At the r²SCAN+SOC level, a (101̄1)-oriented surface of lanthanum platinum aluminum silicide La₂PtAl₆Si₄ in R3̄m (10.8 Å film) shows a work function φ of 3.55 eV.
At the GGA-PBEsol level, intermetallic Ta₅Mo₂ in I4/mmm shows a mean density of states in a window of roughly ±0.2 eV centred on EF of 0.989 states/eV per atom, a GH of 67.21 GPa, a modulus of elasticity (Hill average) of 183.5 GPa, a C11 of 340.7 GPa, a C12 of 172.1 GPa and a C13 of 173.2 GPa.
According to PET-OMAD-S (machine-learned potential), a neutral Nb-on-Ta antisite (site 2 of 2) in V2NbTa2C5 in R3m (40-atom cell, from the pure elements) has a defect formation energy of 0.11 eV.
According to GGA-PBEsol, the strontium tin telluride SrSn₂Te₃ in Pmc2₁ has a wavenumber of the lowest-lying optical phonon at the Brillouin zone centre (negative if imaginary) of 28.84 cm⁻¹.
At the vdW-DF-cx level, Hf_Ti in intermetallic TiRu₂NiAl₂ in P4mm (1 in 4) (remark: doubtful: it includes the strain energy of another functional's geometry) shows an energy of substitution of 0.31 eV.
At the PBEsol+D3(BJ) level, the (100) surface of Ga3NP2 in I-4m2 (7.3 Å film) shows an E_vac − E_VBM of 4.94 eV.
At the HSE06 hybrid DFT level, a neutral As-on-P antisite (site 3 of 4) in InGa3P2As2 in R3m (48-atom cell, from the pure elements) (remark: doubtful: it includes the strain energy of another functional's geometry) shows a defect formation energy of -0.01 eV.
At the r2SCAN meta-GGA level, the (001) surface of YGeBi in Cmcm (8.3 Å film) shows a computed E_gap of 0.00 eV.